First-principles data

Ti$_2$CoSi (F$\bar{4}$3m, No. 216) | PBEsol | net magnetic moment 0.75 μB per atom